When a Nb-for-Ga substitution (Nb_{Ga}) in β-Ga2O3 [C2/m] (charge +1, spin 1/2, on the Ga site with 6 O at a mean 2.00 Å, about Cs symmetry, nucleus: Ga with 6 O at 1.92 to 2.08 Å, 3.12 Å from the atom with the most spin, mean of 2 alike) is calculated with hybrid DFT (HSE06), the ⁶⁹Ga quadrupolar coupling constant CQ is 8.42 MHz, the EFG asymmetry parameter η is 0.43, the Voronoi spin population of the atom is 0.012 electrons, the net s-electron spin within the atom's projector augmented-wave sphere is 0.010 electrons, the integrated p spin density inside the atomic PAW sphere is 0.004 electrons and the d-orbital spin population in the atom's PAW sphere is 0.001 electrons.
We ran r2SCAN on HSE06 geometries on a Mn–F defect pair (Mn_{Ga}–F_{N}) in wurtzite GaN (charge -1, spin 5/2, about C1 symmetry, nucleus: Ga with 3 N at 1.96 to 2.03 Å and 1 F at 2.13 Å, 3.17 Å from the atom with the most spin) and found that its ⁶⁹Ga quadrupolar coupling constant CQ is 24.4 MHz and its Voronoi spin population of the atom is 0.038 electrons.